Calculated properties

## Hf₂TiW₃C₂ [P3m1], under biaxial strain of +2.25% in the (0001) plane
HSE06 results
computed VBM–CBM gap: 0.00 eV

## LiAcFeH₆ [P3m1], uniaxial strain ∥ [0001]: -1%
PBEsol results
mean atomic volume: 9.5 Å³ per atom